Simulation summary

orthorhombic Zn₃Se₂Te [Imm2, No. 44] / DFT-r2SCAN / ΔHf -0.74 eV per atom
orthorhombic HgZn₂S₃ [Imm2, No. 44] / PET-MAD-S 1.6 (machine-learned potential) / ΔHf -0.75 eV per atom
W4Se5STe2 [P1] / DFT (LDA) (remark: doubtful: it includes the strain energy of another functional's geometry) / ΔHf -0.51 eV per atom
TiMoSiGe [Pmm2] / DFT-PBEsol / ΔHf -0.37 eV per atom
tetragonal GePbCSn [P4̄m2, No. 115] / BEEF-vdW / ΔHf 0.78 eV per atom
Na2Ti2O5 [C2/m] / SevenNet-0 (machine-learned potential) / ΔHf -2.68 eV per atom; vs measured: Na2Ti2O5 (phase not stated): formation enthalpy -2539.7 kJ/mol (298 K)
SrCaSnO4 [Pmc21] / DFT-r2SCAN / ΔHf -2.66 eV per atom
monoclinic Ag₃BiS₄ [C2/m, No. 12] / DFT-r2SCAN / ΔHf -0.17 eV per atom
Hf3ZrTa4N4 [I4mm] / DFT-r2SCAN / ΔHf -1.24 eV per atom
HfTa2O4 [I41/amd] / DFT-r2SCAN / ΔHf -2.22 eV per atom
trigonal WRe₂O₈ [P3̄m1, No. 164] / rVV10 / ΔHf -1.73 eV per atom
cubic IrPdSi [F4̄3m, No. 216] / DFT (LDA) / ΔHf -0.62 eV per atom
ScMnCuPt [F-43m] / DFT-HSE06 / ΔHf -0.71 eV per atom
tetragonal RuSi₂ [I4/mcm, No. 140] / DFT-r2SCAN / ΔHf -0.26 eV per atom; vs measured: RuSi2 (phase not stated): formation enthalpy -0.231 eV/atom (298 K)
TaHf2Mo3Al2 [C2] / N12 / ΔHf -0.20 eV per atom
tetragonal VPd₂Cu [P4/mmm, No. 123] / RPA@r²SCAN / ΔHf -0.24 eV per atom